Simulation summary

| compound | system | method | remark | out-of-plane polar cation-anion offset in cation plane 13 [Å] | out-of-plane polar cation-anion offset in cation plane 14 [Å] | out-of-plane polar cation-anion offset in cation plane 15 [Å] | out-of-plane polar cation-anion offset in cation plane 16 [Å] | out-of-plane polar cation-anion offset in cation plane 17 [Å] |
|---|---|---|---|---|---|---|---|---|
| short-circuited capacitor of tetragonal P4mm PbZr$_{0.5}$Ti$_{0.5}$O$_3$(001) with VN(001) electrodes | 17 cation planes thick, ending in PbO, ordered alloy, rock-salt VN strained to fit the film, abrupt single-domain model, planes counted from the interface that the polarization points away from | r2SCAN+rVV10 | not checked against measurements | 0.51 | 0.38 | 0.49 | 0.41 | 0.30 |